Calculated properties

low-density non-crystalline InGaZnO4 (mass density 5.53 g/cm³), O atom (bonded to 1 In, 1 Ga and 2 Zn; to 1 In, 1 Ga and 1 Zn without the defect; 2.58 Å from the defect) at an O vacancy (charge 0; the missing O was bonded to 1 In, 1 Ga and 1 Zn; nearest metals Ga at 1.6 Å, In at 1.8 Å, Zn at 1.9 Å, Zn at 3.1 Å and Zn at 3.1 Å); HSE06 on r2SCAN geometries (remark: such values missed their lab check; a learned potential made the glass; includes a lasting rearrangement of the glass); C_Q(¹⁷O): 6.54 MHz